Simulation summary

Formula & System & Theory & Remark & Result \\
\hline
pristine (100) surface of TiN & reaction [C5H4N]* + Mo(CO)6 → [C5H4N]Mo(CO)5* + CO at a full inhibitor layer of pyridine (bound by pyridine → C5H4N* + ½ H2; 4.5 per nm²), less one molecule per cell,, A = 1.78 nm², P = 10 Pa & transition-state theory on rev-vdW-DF2//r2SCAN+rVV10 & not checked against measurements; from a constrained structure, not a true saddle; its electronic state is in doubt; with estimated vibrations & log10 of the rate constant of the reaction from the adsorbed state in s⁻¹ (250 °C) -30.0 \\
W(110) (clean surface) & tricarbonyl(cycloheptatriene)molybdenum adsorbed on a full inhibitor layer of butanethiol (bound by BuSH → C4H9S* + ½ H2; 6.1 per nm²), cell footprint 1.48 nm² & r2SCAN+rVV10 & its electronic state is in doubt & shortest distance from the molecule's H to an inhibitor's C 2.73 Å; height of the precursor's Mo above the undisturbed layer's top heavy atom 3.9 Å; net Bader charge of the adsorbed molecule -0.13 e \\
amorphous HfO2 with 6.7 OH per nm² & reaction [C8H17S]* + Hf(NMe2)4 → NMe2* + [C8H17S]Hf(NMe2)3 (Hf(NMe2)4 = tetrakis(dimethylamido)hafnium) at a full inhibitor layer of 1-octanethiol (bound by OctSH + OH* → C8H17S* + H2O; 4.2 per nm²), 1.19 nm² cell, gas at 10 Pa & transition-state theory on optB88-vdW//r2SCAN+rVV10 & not checked against measurements; a higher saddle may lie on the way; from a constrained structure, not a true saddle; one patch of a glass that a learned potential made; the separated products may be too high; with estimated vibrations & log10 of the net rate per site in s⁻¹, ignoring competing reactions (150 °C) -34.3; log10 of the net rate per site in s⁻¹, ignoring competing reactions (250 °C) -29.2; log10 of the net rate per site in s⁻¹, ignoring competing reactions (350 °C) -25.8 \\
Ru(0001) (clean surface) & reaction Ru(acac)3 → Ru(acac)2* + acac* (Ru(acac)3 = tris(acetylacetonato)ruthenium) at a full inhibitor layer of acetic acid (bound by AcOH → C2H3O2* + ½ H2; 7.6 per nm²), less one molecule per cell,, A = 1.57 nm², P = 10 Pa & transition-state theory on r2SCAN+rVV10 & not checked against measurements; a surface atom is drawn up, over an unknown barrier; from a constrained structure, not a true saddle; the final products' energy is unknown; with estimated vibrations & log10 of the net rate per site in s⁻¹, ignoring competing reactions (150 °C) -69.0; log10 of the net rate per site in s⁻¹, ignoring competing reactions (250 °C) -57.2; log10 of the net rate per site in s⁻¹, ignoring competing reactions (350 °C) -49.2 \\